Computed values

free-standing (011) slab of polar orthorhombic (Pca21) Hf₀.₅Zr₀.₅O₂ with 16 cation layers, polarization along the c axis, alternating Hf/Zr layers, bare surfaces by r2SCAN+rVV10 (remark: not checked against measurements; it may have no barrier to the lower form; only metastable) → effective co-ordination number of cation layer 1, counting inwards from the face with positive bound polarisation charge 5.3, effective co-ordination number of cation layer 2, counting inwards from the face with positive bound polarisation charge 6.7, effective co-ordination number of cation layer 3, counting inwards from the face with positive bound polarisation charge 6.2, effective co-ordination number of cation layer 4, counting inwards from the face with positive bound polarisation charge 6.5, effective co-ordination number of cation layer 5, counting inwards from the face with positive bound polarisation charge 6.4, effective co-ordination number of cation layer 6, counting inwards from the face with positive bound polarisation charge 6.5
a free-standing (001) film of 10 cation layers cut from rutile (P42/mnm) GeO2, 2×2 cell, with 4 H2O taken up on each face per 78 Å² cell by r2SCAN+rVV10 (remark: not checked against measurements) → ECoN in cation layer 1 from the surface (mean of both sides) 4.8, ECoN in cation layer 2 from the surface (mean of both sides) 5.9, ECoN in cation layer 3 from the surface (mean of both sides) 6.0, ECoN in cation layer 4 from the surface (mean of both sides) 6.0, ECoN in cation layer 5 from the surface (mean of both sides) 6.0
freestanding (101)-oriented rutile TiO₂ (P42/mnm) film 6 cation layers thick, 2×1 surface cell, 50 Å², top and bottom faces each with 1 substitutions of 2 Cl for one O by r2SCAN+rVV10 (remark: not checked against measurements) → ECoN in cation layer 1 from the surface (mean of both sides) 4.4, ECoN in cation layer 2 from the surface (mean of both sides) 5.6, ECoN in cation layer 3 from the surface (mean of both sides) 5.8
a free-standing (100) film of 3 cation layers cut from α-PbO2-type (Pbcn) SnO2, indexed on a 4.7 × 5.7 × 5.2 Å cell, bare by r2SCAN+rVV10 (remark: not checked against measurements) → ECoN in cation layer 1 from the surface (mean of both sides) 4.9, ECoN in cation layer 2 from the surface (mean of both sides) 6.0
freestanding (001)-oriented film of θ-phase Al₂O₃ (C2/m, 6 cation layers thick), indexed using lattice parameters 11.8, 2.9 and 5.6 Å, applied biaxial strain of -2%, nothing adsorbed by r2SCAN+rVV10 (remark: not checked against measurements) → ECoN in cation layer 1 from the surface (mean of both sides) 4.0